{"formula": "bare Cu(100) slab", "case": "surface Cu atom (bonded to 8 Cu, and to Si of the adsorbate; level with the adsorbate-free surface's top heavy atom; one of 2 alike) beside reacted Si2H6 (split into 2 × SiH3 (on Cu)), adsorption density 0.99 nm⁻²", "xc": "RPBE ΔSCF on r2SCAN+rVV10 geometries", "remark": "its lab check passed, but had no case like this; other products may be lower", "Cu 2p3/2 core-level binding energy relative to EF (calibrated against one experimental peak) [eV]": 932.80, "copper 2p3/2 core-electron binding energy shift (ΔCEBE) from the same level in the substrate [eV]": -0.01}